DFT results

[SCAN] W2MoSe6, sheet, on the lattice of W2MoS6: IP = 5.19 eV
[DFT-PBE] HfSn2SSe5, sheet, +1% uniaxial strain along a shortest lattice vector (remark: doubtful): IP = 6.02 eV
[r2SCANh] Ti2Se3S3, sheet (remark: doubtful: the step to a band edge, which was taken from another method's bands, may not hold here): IP = 5.71 eV
[DFT (LDA)] Pt2SnS6, freestanding sheet: IP = 6.32 eV
[optB86b-vdW] CrOBr, freestanding sheet, biaxially strained in plane by -3%: IP = 4.98 eV
[PBE+D3(BJ)] GeAsSe, freestanding sheet: IP = 5.62 eV
[DFT-PBE] Sc2Se2Te, freestanding sheet, using the Ga2Se2Te cell parameters: IP = 5.23 eV
[DFT-PBEsol] GeSSe, freestanding sheet, using the SnSSe cell parameters (remark: doubtful): IP = 6.29 eV
[HSE06@PBE] MoSe2, freestanding sheet: IP = 5.43 eV
[DFT-PBE] MoCl3, freestanding sheet (remark: not the ground state): IP = 5.32 eV
[DFT-PBEsol] CdCl2, freestanding sheet: IP = 7.93 eV
[DFT-HSE06] GeCrTe3, freestanding sheet: IP = 5.20 eV
[DFT-r2SCAN] SnHfS3Se, freestanding sheet (remark: doubtful): IP = 6.47 eV
[DFT-r2SCAN] Bi2Te3, freestanding sheet: IP = 5.48 eV
[DFT-PBE] InTe, sheet: IP = 5.42 eV
[DFT (LDA)] KBiCl4, sheet: IP = 7.58 eV